Crystal & Space group & System & Theory & Remark & Result \\
\hline
transformation of HF plus SiH(OSiH3)3 into SiHF(OSiH3)2 plus SiH3(OH) under aqueous conditions & - & purely implicit solvation in pure water, undissociated molecules at 1 M & DLPNO-CCSD(T)/CBS//B3LYP-D4 plus ωB97M-V/SMD solvation & checked against only a few measurements; the continuum hydrates HF too weakly & ΔG_rxn at 25 °C -25.9 kJ mol⁻¹ \\
dissociation of adsorbed SiH4 into adsorbed SiH3 and H on (CH3)3CN-precovered Mo(110) (2.9 (CH3)3CN per nm²) & - & 1.75 nm² of surface per periodic cell & r2SCAN+rVV10//rev-vdW-DF2 & the same calculation in rev-vdW-DF2 missed its lab check on clean surfaces' barriers; an adsorbed state may be short-lived & reverse activation barrier from the separately adsorbed products 0.64 eV \\
a free-standing (011) film of 8 cation layers cut from polar orthorhombic (Pca21) ZrO2 & - & polar axis c, with 1 NH3 taken up on each face per 38 Å² cell & r2SCAN+rVV10 & not checked against measurements; includes the effect of the field from its faces' net charge; it may have no barrier to the lower form; rough, as the bare film leaves this phase; only metastable & binding energy per adsorbed NH3 relative to the pristine film (negative for favorable binding) -0.431 eV \\
V3CAs & Cmcm & r2SCAN structure, axes a < c < b & HSE06 + Boltzmann transport with a constant mean free path & not checked against measurements & transverse orbital magnetoresistance Δρ/ρ at Bλ = 100 T nm (averaged over three axes) 1.8 %; transverse orbital magnetoresistance Δρ/ρ at Bλ = 1000 T nm (averaged over three axes) 36 %; orbital Δρ/ρ (B ∥ I, three-axis average, Bℓ = 100 T nm) 0.81 %; orbital Δρ/ρ (B ∥ I, three-axis average, Bℓ = 1000 T nm) 14 % \\
shorted Hf0.5Zr0.5O2-based FeCAP (Pca21 phase, (001) orientation) with MoSi2(001) electrodes terminated by silicon & - & 8 cation planes thick, ordered alloy, tetragonal MoSi2 strained to fit the film, abrupt single-domain model, polarization counted from cubic fluorite, polarized from bottom to top, with one O vacancy in the outermost layer at the top interface, one per 53 Å², neutral cell, planes counted from the interface that the polarization points away from & r2SCAN+rVV10 & not checked against measurements & average atoms-in-molecules (AIM) charge per cation in cation layer 7 2.66 e; average atoms-in-molecules (AIM) charge per cation in cation layer 8 2.25 e \\
a-Al2O3 (7.2 OH/nm²) & - & reaction O-H* + Hf(NMe2)4 → O-Hf(NMe2)3* + HNMe2 (Hf(NMe2)4 = tetrakis(dimethylamido)hafnium) at a full inhibitor layer of bis(dimethylamino)dimethylsilane (bound by SiMe2(NMe2)2 + H* → SiC4H12N* + C2H7N; 1.8 per nm²), in-plane cell area 1.11 nm², pressure of the gas 10 Pa & transition-state theory on rev-vdW-DF2//r2SCAN+rVV10 & not checked against measurements; one patch of a glass that a learned potential made; the slab has a lower form; the top may be a constrained point on the way into the layer; with estimated vibrations & Arrhenius activation energy at 250 °C, relative to the adsorbed state 0.49 eV; log10 k_fwd (k_fwd in s⁻¹, adsorbed reactant) at 250 °C 3.4; log10(k_rev/s⁻¹) at 250 °C 5.9; log10 of the reaction probability at 250 °C -11.5 \\
dried amorphous SiO2, with strained, exposed Si and 1.4 free OH per nm² & - & PH3 adsorbed, 1.45 nm² cell & transition-state theory on r2SCAN+rVV10 & not checked against measurements; one patch of a glass that a learned potential made; the slab has a lower form & Arrhenius activation energy of molecular desorption at 250 °C 0.52 eV; log10(A_des / s⁻¹) for molecular desorption at 250 °C 15.6; log10 of the first-order rate constant for molecular desorption in s⁻¹ at 150 °C 9.3; log10 of the first-order rate constant for molecular desorption in s⁻¹ at 250 °C 10.6; log10 of the first-order rate constant for molecular desorption in s⁻¹ at 350 °C 11.3; log10 of the first-order rate constant for molecular desorption in s⁻¹ at 450 °C 11.9 \\
a-Si3N4 with an areal density of 4.3 per nm² for NH2 and 4.3 per nm² for NH & - & reaction N-H* + SiMe2(tBu)(NMe2) → N-SiMe2(tBu)* + HNMe2 (SiMe2(tBu)(NMe2) = (tert-butyl)(dimethylamino)dimethylsilane), in-plane cell area 1.16 nm², pressure of the gas 10 Pa & transition-state theory on HSE06-D3(BJ)//r2SCAN+rVV10 & r2SCAN+rVV10 missed its lab check on sticking probabilities; its edge-sharing tetrahedra may be unusually reactive; one patch of a glass that a learned potential made; the slab has a lower form & Arrhenius activation energy at 250 °C, relative to the adsorbed state 1.57 eV; log10 k_fwd (k_fwd in s⁻¹, adsorbed reactant) at 250 °C -4.0; log10(k_rev/s⁻¹) at 250 °C -6.9; log10 of the reaction probability at 250 °C -16.1 \\
interstitial F in amorphous In-Ga-Zn oxide (In:Ga:Zn = 1:4:1) & - & charge -1, as a fluoride ion, with F bonded to Ga at 1.96 Å, Ga at 2.11 Å & r2SCAN & a learned potential made the glass & highest local vibrational mode frequency of the defect (harmonic, frozen host) 360 cm⁻¹; QTAIM charge of that F atom -0.79 e \\
gas-phase dissociative ionization e⁻ + Hmmp → CH3OCH2C(CH3)OH⁺ + CH3 + 2 e⁻ & - & parent molecule: 1-methoxy-2-methyl-2-propanol & ωB97M-V//ωB97X-D3(BJ) & - & thermochemical threshold Eth(0 K) 9.48 eV \\
m-HfO2 & - & Si–N defect pair (Si_Hf–N_i), charge state -1, at the O site coordinated by 4 Hf at 2.14–2.25 Å & r2SCAN & such values missed their lab check & O 1s initial-state CLS (binding-energy scale, perfect-crystal reference) of one atom at a distance of 1.9 Å from the defect centre 0.48 eV; initial-state O 1s core-level binding-energy shift relative to the perfect crystal, averaged over 2 atoms 2.1 Å from the defect center 0.48 eV; O 1s initial-state CLS (binding-energy scale, perfect-crystal reference) of one atom at a distance of 2.4 Å from the defect centre 0.50 eV; O 1s initial-state CLS (binding-energy scale, perfect-crystal reference) of one atom at a distance of 2.5 Å from the defect centre -0.98 eV; O 1s initial-state CLS (binding-energy scale, perfect-crystal reference) of one atom at a distance of 2.6 Å from the defect centre -0.84 eV; O 1s initial-state CLS (binding-energy scale, perfect-crystal reference) of one atom at a distance of 2.8 Å from the defect centre -0.85 eV \\
parallel bilayer of MgCl2 on H-MoTe2 midway between AbA BcA and AbA CaB stacking & - & registry given bottom first, anions in caps, strained to a shared lattice constant a & LDA & not checked against measurements & total energy minus that of the AbA BcA-stacked structure 13.93 meV per unit cell; spacing of the atomic planes bounding the van der Waals gap 3.445 Å; electrostatic potential of the top vacuum region relative to the bottom one 158.5 mV \\